Calculated properties

[r2SCAN+rVV10] F-covered AlN(0001) (3 F per 4 topmost Al), Br atom (bonded to H, and to Al of the surface; donating an H bond to F) of intact adsorbed HBr, at a coverage of 1.00/nm² (remark: the slab has an unscreened polarization field; at best metastable, as a reacted form is lower; a bond of the surface opens): bonded Br–H distance = 1.50 Å, adsorbate–substrate bond distance d(Br–Al) = 2.46 Å, d(H···F) of the donated H-bond = 1.54 Å, perpendicular height above the outermost heavy atom of the adsorbate-free substrate = 0.7 Å